Calculated properties

a-InGaZnO (In:Ga:Zn = 10:1:1), In atom (bonded to 5 O; 4.00 Å from the defect) at interstitial H (charge -1; as a hydroxyl; nearest metals In at 2.6 Å, In at 2.6 Å, In at 2.7 Å, In at 2.8 Å and In at 3.1 Å) / LAK on r2SCAN geometries (remark: such values missed their lab check, which had only other elements; a learned potential made the glass; it may ionize in a larger cell; metals trap two of the electrons, and in HSE06 such forms are almost never as stable as charge +1) / nuclear quadrupole interaction constant C_Q(¹¹⁵In) 259 MHz